Simulation summary

- A15 Nb3Sn (Pm-3n): r²SCAN density ρ 8.85 g cm⁻³, energy relative to competing phases -69 meV atom⁻¹, cohesive energy 5.87 eV atom⁻¹, DOS(EF) 1.38 per eV per atom [experimental value: density 8.92 g/cm³]